## Li$_{4}$Zr$_{3}$S$_{8}$ [R$\bar{3}$m], element: S
r2SCAN, initial state alone results
mean initial-state E$_{B}$(S 2p3/2): 159.99 eV
site-to-site spread (max − min) of S 2p3/2 binding energies in the initial-state approximation: 1.08 eV